DFT results

| formula | symmetry | case | method | remark | result |
|---|---|---|---|---|---|
| tetragonal CrFeB2 | No. 109 | under uniaxial strain of -1% in the [110] direction | SevenNet-l3i5 (machine-learned potential) | - | strain energy Es 1.021 meV per atom; stress along the uniaxial loading direction (positive for tension) -3.971 GPa |
| hexagonal ZnTe | No. 186 | under biaxial strain of +0.5% in the (0001) plane | PBE+D3(BJ) | - | strain energy Es 0.470 meV per atom; average in-plane stress (tensile positive) 0.532 GPa |
| rhombohedral MgSiO3 | No. 161 | under uniaxial strain of -1.6% in the [1-100] direction | rigid-ion Morse (force field) | - | strain energy Es 2.081 meV per atom; stress along the uniaxial loading direction (positive for tension) -4.772 GPa |
| HfSiC2 | R3m | +2% biaxial strain in the (0001) plane, other dimensions held | PBEsol | - | strain energy Es 12.10 meV per atom; average in-plane stress (tensile positive) 7.208 GPa |
| SnSi4C5 | R3m | +2.25% shear strain between [1-100] and [0001] | PET-MAD-S 1.6+D3(BJ) (machine-learned potential) | - | strain energy Es 2.118 meV per atom; shearing stress 2.726 GPa |
| rock salt LiH | - | under biaxial strain of -3.6% in the (111) plane | MACE-MPA-0 (machine-learned potential) | - | strain energy Es 8.823 meV per atom; average in-plane stress (tensile positive) -5.493 GPa |
| Ga2AlAs3 | P3m1 | +2.4% biaxial strain in the (0001) plane, other dimensions held | PET-OMAD-S+D3(BJ) (machine-learned potential) | - | strain energy Es 13.06 meV per atom; average in-plane stress (tensile positive) 3.729 GPa |
| rhombohedral Te3MoO12 | No. 148 | under biaxial strain of -0.5% in the (0001) plane | optB88-vdW | - | strain energy Es 0.307 meV per atom; average in-plane stress (tensile positive) -0.766 GPa |
| monoclinic In2GaAlAs4 | No. 8 | +1.5% shear deformation between [100] and [010] | MACE-MPA-0+D3(BJ) (machine-learned potential) | - | strain energy Es 0.303 meV per atom; shearing stress 0.253 GPa |
| Fe6PtNi | P4/mmm | -0.75% biaxial strain in the (110) plane | EAM (force field) | doubtful: it relaxed to a cell whose proportions differ from the given one's by over 8% | strain energy Es 0.748 meV per atom; average in-plane stress (tensile positive) -1.389 GPa |
| wurtzite CdTe | P63mc | -2% biaxial strain in the (11-20) plane | SevenNet-l3i5+D3(BJ) (machine-learned potential) | - | strain energy Es 3.859 meV per atom; average in-plane stress (tensile positive) -0.821 GPa |
| monoclinic In4PSb3 | No. 8 | under biaxial strain of +0.8% in the (010) plane | PET-OMAD-S+D3(BJ) (machine-learned potential) | - | strain energy Es 1.040 meV per atom; average in-plane stress (tensile positive) 0.696 GPa |